Calculated properties

r2SCAN+rVV10 gives GeO2(110) (rutile, fluorinated, initial terminal F: 5.6 nm⁻², initial bridging F: 5.6 nm⁻², HF adsorbed: 0.9 nm⁻²) (1.07 nm² cell) (remark: sensitive to the slab's thickness) a no. of broken back bonds (whole cell) of 0.
DFT-r2SCAN gives an In atom (bonded to 6 O; to 5 O without the defect; 2.52 Å from the defect) at interstitial H (charge -1; as a hydroxyl; nearest metals In at 2.5 Å, In at 2.5 Å, Ga at 2.5 Å, Ga at 2.6 Å and In at 2.6 Å) in a-InGaO (In:Ga = 1:2) (remark: such values missed their lab check, which had only other elements; a learned potential made the glass; metals trap two of the electrons, and in HSE06 such forms are almost never as stable as charge +1; the sign means little, as η is near 1) a nuclear quadrupole interaction constant C_Q(¹¹⁵In) of 174 MHz and an electric field gradient asymmetry parameter of 0.94.
RPBE on r2SCAN geometries predicts that the recoil ejection of F from the surface of initially bare Mo(110), then modified (added F: 14.3 per nm²) (kick along the outward normal to the F atom, which has 2 F-Mo bonds to the surface and is outermost, 0.84 nm² cell at 0 K) (remark: the same calculation in r2SCAN missed its lab check on differences between elements' cohesive energies) has an unrelaxed removal energy of neutral F (all atoms fixed) of 4.64 eV.
r2SCAN with semicore states gives an O atom (bonded to 4 Zn at 1.94 to 2.03 Å) in a-InZnO (In:Zn = 1:5) (defect-free, quenched sample 3) (remark: such values missed their lab check; a learned potential made the glass) a ¹⁷O quadrupole coupling C_Q (eQV_zz/h) of -2.34 MHz.
DFT-HSE06 predicts that the lanthanum-tungsten pair (La_Hf–W_Hf) in monoclinic hafnium dioxide (charge -1, spin 1, about C1 symmetry, nucleus: Hf with 7 O at 2.05 to 2.26 Å, 3.4 Å from the atom with the most spin) (remark: hardly checked against measurements for such a metal; the isotropic part lacks core polarization) has a ¹⁷⁷Hf principal hyperfine coupling constant (smallest in magnitude) of 6.24 MHz, a ¹⁷⁷Hf principal hyperfine coupling constant (middle by magnitude) of 6.69 MHz and a principal component of A(¹⁷⁷Hf) with the largest absolute value of 7.06 MHz.
HSE06 ΔSCF on r2SCAN geometries predicts that a hydroxyl's O at interstitial H (charge -1; with two electrons trapped on metals) in a-GaZnO (Ga:Zn = 5:1) (remark: a learned potential made the glass; without the cell's charged background, about 0.2 eV higher per unit of positive charge; some sites may ionize in a larger cell; some sites aren't minima in HSE06; most sites include a lasting rearrangement of the glass) has a ΔE_B(O 1s) relative to the O average in the defect-free film (mean of 36 sites) of 0.78 eV, an O 1s binding energy minus its mean over O atoms in the defect-free film, lowest of 36 sites of -0.17 eV, a XPS binding-energy shift of O 1s from the oxygen average in the defect-free film (highest value among 36 sites) of 1.72 eV, an avg. ΔBE(O 1s) (20 sites bonded to 2 Ga, vs. mean O BE of the defect-free film) of 0.84 eV, a site-averaged oxygen 1s core-electron binding energy shift (ΔCEBE) for the 6 sites bonded to 2 gallium and 1 zinc atoms, relative to the oxygen mean in the defect-free film of 0.65 eV and a site-averaged oxygen 1s core-electron binding energy shift (ΔCEBE) for the 7 sites bonded to 1 gallium and 1 zinc atoms, relative to the oxygen mean in the defect-free film of 0.53 eV.
DFT-PBEsol predicts that the band of the symmetric C-H stretch of CH3 bonded to Si (3 modes per cell) at the reacting site after the step Hf-O-H* + SiMe3(NMe2) → Hf-O-SiMe3* + HNMe2 (earlier: HfCl4 binds at O-H and loses Cl as HCl, then H2O replaces the grafted group's Cl with OH, releasing HCl (three times)) on α-cristobalite SiO2(101) with 4.9 single silanols per nm² (1.6 nm² cell) (remark: such values missed their lab check in r2SCAN+rVV10; another conformer than in r2SCAN+rVV10; the product may have lower forms) has an intensity-weighted harmonic frequency ΣI_iω_i/ΣI_i of 2950 cm^-1.
G0W0@ωB97X-D3(BJ)//ωB97X-D3(BJ) predicts that gaseous GaO2 (name: gallium dioxide) (remark: not checked against measurements) has a binding energy of occupied level 1 counted down from the HOMO, degenerate levels counted once of 10.6 eV, a binding energy of occupied level 2 counted down from the HOMO, degenerate levels counted once of 10.8 eV, a binding energy of occupied level 3 counted down from the HOMO, degenerate levels counted once of 12.5 eV, a binding energy of occupied level 4 counted down from the HOMO, degenerate levels counted once of 13.3 eV, a binding energy of occupied level 5 counted down from the HOMO, degenerate levels counted once of 14.1 eV and a binding energy of occupied level 6 counted down from the HOMO, degenerate levels counted once of 15.2 eV.
r2SCAN+rVV10 with HSE06 band edges predicts that interstitial W in BiSbTe3 (P2/m) (an ordered alloy) (remark: an unsure finite-size correction; a lower state may be missing; spin-orbit coupling matters here, and is left out; less sure for a partly filled d or f shell; a charge may not be stable; this method missed its lab check) has a transition level ε(3+/2+) measured from the VBM of 0.27 eV and a transition level ε(3+/2+) measured down from the CBM of 0.34 eV.
DD-PBE0 gives interstitial H in non-crystalline In-Zn oxide of metal ratio In:Zn = 1:2 (156-atom sample no. 3) (remark: a learned potential made the glass; the activation energy is too high, to judge by measurements) an E_m (long-range, from the deepest site), q = +1 of 1.35 eV.
PBEsol (partly with r2SCAN force constants) + T-matrix predicts that chromium at the indium position in indium(III) phosphide (InP) (neutral, 3 unpaired electrons) (remark: not checked against measurements; leaves out scattering by the defect's spin or reorientation; rough, as its electronic state depends on the k-points; sensitive to a small gap between the defect's levels) has a lowest resonant phonon-scattering frequency, sharp or broad, from the scattering phase shifts of 0.84 THz.
ωB97M-V/SMD//B3LYP-D4 gives the third TS of aqueous Si–N bond scission by HF in SiF3-N(SiH3)2 (a molecular model of silicon nitride) (1 further explicit water, etchant at 1 mol/L, associative path; at this point: Si-O forms) a Si–N(leaving group) Wiberg bond index of 0.45, a charge of the central Si in Knizia's intrinsic atomic orbital scheme of 2.04 e, a charge of the departing N atom in the intrinsic atomic orbital basis of -1.10 e and a Wiberg bond order (WBO) of the forming silicon–oxygen bond of 0.06.
TASK on r2SCAN geometries gives GaSb (space group F-43m) doped with 5.5×10²⁰ cm⁻³ Y occupying 3.12% of the Ga sublattice (periodic array of neutral dopants, at the undoped r2SCAN+rVV10 lattice, site symmetry 3m, no spin-orbit coupling) (remark: not checked against measurements; another form is close in energy, and other methods may prefer it) a shift caused by doping in the lowest of the levels split from the top of the valence band of 0.051 eV, a VBM spectral weight (lowest split component) of 86 %, a doping-induced shift of the second-lowest VBM-derived level of 0.114 eV and a spectral weight (SW) of the second lowest of the levels split from the top of the valence band of 8 %.
DFT-HSE06 predicts that silver at the titanium position in tetragonal strontium titanium oxide (charge 0, spin 1/2, about C1 symmetry, nucleus: O with 1 Ag at 1.97 Å, 1 Ti at 2.02 Å and 3 Sr at 2.59 to 2.83 Å, 1.97 Å from the atom with the most spin) (remark: this charge is never the stable one; some of the distortion may be the host's own) has a PAW-sphere p spin population of the atom of 0.034 electrons.
DFT-r2SCAN predicts that a free-standing 0.56 nm diameter [110] nanowire of OsSi (Pm-3m) (8 atoms per repeat, as Os4Si4) (remark: this method missed its lab check on elements' work functions; magnetic here, unlike the bulk, perhaps spuriously) has a work function of 4.92 eV.
r2SCAN with semicore states predicts that an In atom (bonded to 4 O at 2.04 to 2.10 Å) in amorphous In2O3 (defect-free, quenched sample 5) (remark: such values missed their lab check, which had only other elements; a learned potential made the glass) has a nuclear quadrupole interaction constant C_Q(¹¹⁵In) of 279 MHz.
RPBE//r2SCAN+rVV10 predicts that the ligand transfer F* + SiBr4 → Br* + SiFBr3, which hands Br to a top In atom (originally bonded to 6 F) on InF3 (01-12) surface (1.17 nm² cell) (remark: not checked against measurements) has a relative energy of the most stable bound configuration found, referenced to the separated reactants of -0.42 eV and a ΔE from the most strongly bound state found to the isolated products of -0.41 eV.
DD-PBE0 on HSE06 geometries gives the oxygen-zirconium pair (O_N–Zr_Al) in aluminum nitride (AlN) (charge 0, spin 1, about Cs symmetry, nucleus: Al with 4 N at 1.84 to 1.90 Å, 3.26 Å from the atom with the most spin, mean of 2 alike) (remark: the ground state is unsure) a Voronoi spin population of the atom of 0.012 electrons.
PBEsol on r2SCAN geometries gives Ti on Ag's site in Ag (Fm-3m) (remark: not checked against measurements) a heat of solution of Ti from bulk titanium of 0.16 eV.
DFT-HSE06 gives the molybdenum interstitial in gallium(III) nitride (GaN) (charge +2, spin 1, about Cs symmetry, nucleus: Ga with 3 N at 1.81 to 2.07 Å, 1 Mo at 2.31 Å and 1 Ga at 2.73 Å, 2.31 Å from the atom with the most spin) (remark: the isotropic part lacks core polarization) an isotropic hf interaction constant a of ⁶⁹Ga of -109 MHz and a ⁶⁹Ga anisotropic hyperfine parameter b (A∥ = a + 2b) of -1.56 MHz.
RPBE//rev-vdW-DF2 predicts that the reaction OCHCH2CO* → CHCH2CO* + O* on Ir(100) has an activation barrier relative to the adsorbed reactant of 0.72 eV.
optB88-vdW//rev-vdW-DF2 gives *AlH(CH3)2 → *AlH(CH3) + *CH3 on NiAl(110) (Al/Ni-terminated, Ni precoverage 22.4 nm⁻²) (0.94 nm² cell) (remark: the same calculation in rev-vdW-DF2 missed its lab check on clean surfaces' barriers; the surface itself rearranges; the program warned about an electronic state; the layer rearranges into a higher form than its reference, and a lower one may exist; an adsorbed state may be short-lived; it may split as it lands) an activation barrier relative to the adsorbed reactant of 0.41 eV.
DFT-PBEsol predicts that the step edge parallel to [-12-10] between (10-10) terraces of hexagonal cobalt (Co) (P63/mmc) (unreconstructed, terrace ending in a close pair of planes, one layer high, from the vicinal (20-21) surface with terraces 7.9 Å wide, second lowest-energy edge termination in PBEsol, whose least coordinated atom is Co with 6 neighbours, for the Co atom with 6 neighbours within 2.92 Å) has an outward displacement from the bulk position normal to the vicinal surface of -0.23 Å, an average change from bulk in the lengths of bonds to neighboring atoms of -3.1 %, a centre of gravity of the occupied d states referenced to the Fermi energy of -1.98 eV and a magnetic moment on the atom of 1.84 Bohr magnetons.
PBEsol ΔSCF on r2SCAN+rVV10 geometries gives a Si atom (bonded to O and 3 C) of intact adsorbed SiMe3(OH) on Ru(0001) with a quarter monolayer of atomic oxygen adsorbed at hcp hollows in a (2×2) arrangement (coverage 0.99 per nm²) (remark: not checked against measurements; the hole is probably overscreened in this small cell) a core-level Si 2p3/2 binding-energy shift (relative to Si bonded to O and 3 C in gaseous SiMe3(OH), after adding the adsorbate-free surface's work function) of -0.15 eV.
r2SCAN+rVV10 predicts that the reaction Hf* + 4 F* + HNMe2(g) → Hf vacancy + HfF3(NMe2)(g) + HF(g) at a top Hf atom (originally bonded to 6 F; already out on the surface, 6.3 Å from its lattice site) on fluorinated monoclinic HfO2(-111) surface at a F coverage of 18.3 nm⁻² (in a rebuilt form of the surface, 1.31 nm² cell) (remark: this method missed its lab check on which materials etch; the surface has many rebuilt forms, and lower ones may exist; the surface is metastable, as it has a lower form) has an overall reaction energy per atom removed of 3.69 eV.
RPBE//rev-vdW-DF2 gives the surface reaction Al(CH3)2I* → Al(CH3)2* + I* over η2-CuAl(001) (Al/Cu termination, b < c < a setting) an activation barrier relative to the adsorbed reactant of 0.39 eV and a transition-state energy referenced to the vapor-phase reactant of -0.38 eV.
harmonic transition-state theory on r2SCAN+rVV10//rev-vdW-DF2 gives the reaction CHC* + O* → C2* + OH* on the Rh(100) surface (remark: the same calculation in rev-vdW-DF2 missed its lab check on barriers) a 200 °C forward rate constant per site at unit coverages, log10(k/s⁻¹) of -0.1, a 300 °C forward rate constant per site at unit coverages, log10(k/s⁻¹) of 2.1, a 400 °C forward rate constant per site at unit coverages, log10(k/s⁻¹) of 3.6 and a log10 of the reverse reaction rate per site in s⁻¹ at unit coverages and 300 °C of 8.7.
r2SCAN ΔSCF predicts that a Ga atom (neighbours O at 1.81, 1.84 and 1.94 Å; H at 1.58 Å; nearest metal Ga at 2.85 Å; 1.58 Å from the defect) at an O vacancy holding one H (charge -1; as H on metal; the missing O was bonded to 2 Ga and 1 Zn; nearest metals Zn at 1.8 Å, Ga at 1.9 Å, Ga at 2.1 Å, Zn at 2.7 Å and Ga at 3.4 Å) in a-GaZnO (Ga:Zn = 1:2) (remark: not checked against measurements; a learned potential made the glass; metals trap two of the electrons, and in HSE06 such forms are almost never as stable as charge +1; without the cell's charged background, about 0.2 eV higher per unit of positive charge) has a ΔE_B(Ga 2p) with respect to the pristine-film Ga average of -0.19 eV.
r2SCAN-D4//ωB97X-D3(BJ) gives the gas-phase abstraction Hf(N(CH3)2)4 + CH3 → Hf(CH3NCH2)(N(CH3)2)3 + CH4 (remark: the same calculation in ωB97M-V missed its lab check on activation energies) a ΔH‡(298 K) relative to separated reactants on the doublet surface of 14.6 kJ mol⁻¹.
DFT-HSE06 predicts that a dangling bond of N3≡Ga• type near the GaN(1-100)/Si3N4 interface (0.6 Å into the GaN from interface 1) (remark: one site in one model) has a spin-only total magnetic moment of the supercell, charge state -1 of 0.00 Bohr magnetons, a d(Ga–N), shortest bond of the Ga atom, q = -1 of 2.084 Å and a net atomic charge on the Ga atom from IAO population analysis, charge state -1 of 0.36 e.
LC-ωPBE-D3(BJ)/SMD//B3LYP-D4 predicts that Si–O bond cleavage in Si(OH)2F-OSiH3 (a cluster model of SiO2) by OH⁻ in aqueous solution (6 further explicit waters, etchant at 1 mol/L, associative path) (remark: this method missed its lab check; in ωB97M-V/SMD it lies below a neighboring minimum, so is no barrier from that side) has a ΔG‡(TS2, H transfer) measured from the separated reactants at 25 °C of 23.3 kJ mol⁻¹ and a TS3 Gibbs energy vs. free reactants (2 H transfers, 25 °C) of 22.5 kJ mol⁻¹.
r2SCAN+rVV10 predicts that the etch step (*Ge)2(*GeI)GeI + Cl2(g) → (*Ge)2GeICl + *GeICl (Cl2 breaking the Ge-Ge dimer bond) on Ge(100)-(2×1), with one I on each dimer atom (1.28 nm² cell) has a length of the new Ge-Cl bond in the product (shorter of two) of 2.26 Å and a length of the new Ge-Cl bond in the product (longer of two) of 2.34 Å.